Q: What does optB88-vdW give for the (010) surface of Sr3In4Ga2 [C2/m] (9.7 Å film)?
A: The vacuum work function is 3.8 eV.

Q: What does r²SCAN+rVV10 give for a 2D slab of Th2S2SeH2 [No. 166] (number of layers: 1)?
A: The CBM depth below vacuum is 4.4 eV.

Q: What does PBEsol+DMFT give for VK2Br6 [No. 12]?
A: The largest local d moment surviving at long times in the paramagnet is 1.118 μB and the maximum short-time (τ = 0) d-shell moment is 1.742 μB.

Task: estimate the DFT (r2SCAN) result for CuPd2Ca2 [No. 43].
Answer: volume 21 Å3/atom

Task: estimate the DFT (r2SCAN) result for a neutral Ag-on-Cu antisite (AgCu) (site 1 of 3) in Cu9Ag2Ca [No. 12] (supercell of 36 atoms).
Answer: average outward displacement of the defect's nearest neighbors 0.083 Å and maximum host-atom displacement 0.089 Å

Task: estimate the hybrid DFT (HSE06) result for the (001) surface of MnSbSe2Br [Pnma] (12.7 Å film) (remark: not the ground state).
Answer: largest on-site spin moment 4.632 μB

Task: estimate the DFT (LDA) result for the (10-11) surface of RuNi2Cu2 [R-3m] (8.8 Å film) (remark: doubtful: it includes the strain energy of another functional's geometry).
Answer: surface energy σ 2.6 J m⁻²

Q: What does HSE06+D3(BJ) give for a neutral Te vacancy (site 4 of 4) in AuGaTe2 [P1] (32-atom cell, from the pure elements) (remark: doubtful: it includes the strain energy of another functional's geometry)?
A: The defect formation energy is 1.9 eV.

Task: estimate the optB88-vdW result for a neutral H interstitial (H_i) in Ag6SrBa2 [No. 162] (supercell of 27 atoms).
Answer: density of states N(E) averaged over approximately EF ± 0.4 eV 0.382 states/eV per atom

Q: What does hybrid DFT (HSE06) give for ErSnGe [Cmcm]?
A: The calculated band gap Eg is 0.0 eV.

Task: estimate the hybrid DFT (HSE06) result for the (001) surface of VMo11 [Immm] (19.8 Å film).
Answer: density of states N(E) averaged over approximately EF ± 0.2 eV 0.518 states/eV per atom

Task: estimate the TM result for a neutral vacant Rh site (VRh) (site 2 of 2) in ordered W0.5Mo0.5Rh [No. 25] (supercell size: 32 atoms, reference: pure elements) (remark: doubtful: it includes the strain energy of another functional's geometry).
Answer: defect formation energy 3.8 eV

Q: What does DFT (r2SCAN) give for a substitutional Ga impurity at the Mg site (GaMg) (site 3 of 3) in ordered Mg0.625Zn0.375O [No. 10] (1/10 substitution)?
A: The substitution energy E_sub is 4.5 eV.

Task: estimate the hybrid DFT (HSE06) result for gunningite (H2ZnSO5).
Answer: calculated largest eigenvalue gap in the neighborhood of the Fermi level 6.623 eV and calculated E_gap (HOMO-LUMO) 6.623 eV

Q: What does HSEsol give for the (001) face of ZrCdF6 [No. 225] (16.9 Å thin film)?
A: The calculated band gap Eg is 7.7 eV.

Task: estimate the hybrid DFT (HSE06) result for a neutral C interstitial in CaY2Cu2Al7 [C2/m] (36-atom cell).
Answer: density of states N(E) averaged over approximately EF ± 0.4 eV 0.276 states/eV per atom

Task: estimate the HSEsol result for the (110) face of AuRuTa [No. 107] (11.7 Å thin film).
Answer: calculated band gap Eg 0.0 eV

Q: What does vdW-DF-cx give for Au substituting for Ir (site 1 of 2) in Ti6Ir7Al16 [Fm-3m] (1 in 7)?
A: The density of states N(E) averaged over approximately EF ± 0.4 eV is 0.420 states/eV per atom.

Q: What does hybrid DFT (HSE06) give for a substitutional Co impurity at the Bi site (CoBi) in eulytine (Bi4Si3O12) (1/8 substitution)?
A: The calculated E_gap (HOMO-LUMO) is 2.493 eV, the cell spin magnetic moment is 4 μB and the largest on-site spin moment is 3.010 μB.

Q: What does PBEsol+D3(BJ) give for the (10-10) face of ordered InP0.5Sb0.5 [No. 164] (6.9 Å thin film)?
A: The vacuum work function is 4.0 eV.

Task: estimate the PET-MAD-S 1.6 (machine-learned potential) result for a neutral Se-on-Te antisite (SeTe) in SnHgCu2Se2Te2 [No. 42] (supercell size: 32 atoms, reference: pure elements).
Answer: defect formation energy -0.3 eV

Task: estimate the DFT (r2SCAN) result for a neutral Hg interstitial in MgCd2Hg2Te5 [Cm] (30-atom cell, from the pure elements).
Answer: defect formation energy 1.3 eV

Task: estimate the r²SCAN+rVV10 result for InSbS4 [No. 10].
Answer: mean interlayer d-spacing 5.900 Å

Q: What does PET-OMAD-S (machine-learned potential) give for InPdTi [No. 194]?
A: The volume is 17 Å3/atom.

Task: estimate the DD-PBE0 result for ZnSr2NAs [No. 11].
Answer: calculated band gap Eg 1.3 eV

Task: estimate the hybrid DFT (HSE06) result for a slab cut parallel to the (110) plane of Fe2WV (thickness of about 8 Å, with substitution of the outermost Fe by Ni).
Answer: calculated band gap Eg 0.0 eV

Q: What does vdW-DF-C09 give for a substitutional Au impurity at the Ni site (AuNi) in InNi4Zr [No. 216] (1/16 substitution)?
A: The density of states N(E) averaged over approximately EF ± 0.4 eV is 0.847 states/eV per atom.

Q: What does DFT-PBEsol give for ordered YSe1.5S0.5 [No. 1]?
A: The bulk modulus B0 is 67 GPa.

Q: What does DFT (r2SCAN) give for K2MgZrSe2S2 [P2/m]?
A: The mass density is 3.494 g/cm3, the average nearest-neighbor distance is 2.793 Å, the a-axis lattice constant is 6.858 Å, the unit-cell parameter b is 3.890 Å, the c lattice constant is 7.753 Å and the β (conventional cell) is 107.2 degrees.

Task: estimate the DFT (LDA) result for a slab cut parallel to the (001) plane of InI2 (film thickness ~11 Å).
Answer: ionization energy 5.8 eV

Task: estimate the DFT (r2SCAN) result for a neutral vacant Zn site (VZn) (11-fold site) in Zn6Au4Sr [No. 187] (supercell of 33 atoms).
Answer: density of states N(E) averaged over approximately EF ± 0.4 eV 0.332 states/eV per atom

Task: estimate the DFT (r2SCAN) result for Cu4AuAgI4Br4 [No. 44].
Answer: volume 30 Å3/atom